DFT results

## Fe2RhGa (F-43m)
r²SCAN results
reflectance at 450 nm: 47 %
reflectance at 550 nm: 55 %
reflectance at 633 nm: 63 %
reflectance at 650 nm: 63 %

## Rb2RuCl4F2 (C2/m)
r2SCAN+rVV10 results
F 2p orbital occupancy per atom: 5.5
centroid of the occupied F 2p PDOS (E_VBM = 0): -4.70 eV